Computed values

TASK predicts that O vacancy with added H near the amorphous HfO2/amorphous InGa3Zn2O8 interface (depth in a-HfO2 = 0.1 Å, relative to interface 2) (remark: one site in one model; shallow levels aren't counted; the passivant doesn't stay bonded at the defect; a nearby site is lower; a lower state of another sort isn't counted) has an equilibrium charge state for E_F = E_VBM of a-InGa3Zn2O8 of 3 e and an equilibrium defect charge in the n-type limit, E_F = E_C of amorphous InGa3Zn2O8 of 1 e. DLPNO-CCSD(T)/CBS//B3LYP-D4 plus ωB97M-V/SMD solvation with no outer waters predicts that the aqueous equilibrium [Pb(H2O)6]²⁺ + C3H4N2 ⇌ [Pb(C3H4N2)(H2O)4]²⁺ + 2 H2O (ligand, in any protonation state: pyrazole) (remark: the same calculation in ωB97M-V/SMD missed its lab check; the method's mean absolute error on like measurements is 9.5 log units) has a log₁₀ K_bind (25 °C) of 0.7. HSE06 on r²SCAN geometries predicts that substitutional Li on the Cd site at the (111) intrinsic stacking fault in cubic CdTe (F-43m, no. 216) (q = -1) (remark: not checked against measurements) has a dopant segregation energy at the site closest to the fault plane, taken from the side of the polar fault with the lower dopant energy, negative values meaning segregation is favored of 0.015 eV and a minimum segregation energy over sites near the planar fault, for the side of the polar fault on which the defect has the lower energy, negative if bound to the fault of 0.003 eV. r²SCAN on HSE06 geometries gives the N_{O}-H_{i} complex in α-Al2O3 (R-3c, no. 167) (charge -1, spin 1/2, about C1 symmetry, nucleus: O with 4 Al at 1.86 to 1.97 Å and 1 H at 2.02 Å, 2.02 Å from the atom with the most spin) (remark: this charge is never the stable one; in a test radical the isotropic part was over 25% off the all-electron value) a ¹⁷O isotropic hyperfine coupling constant of -44.1 MHz and an electron–nuclear dipolar coupling constant T for ¹⁷O (A∥ = A_iso + 2T) of -9.66 MHz.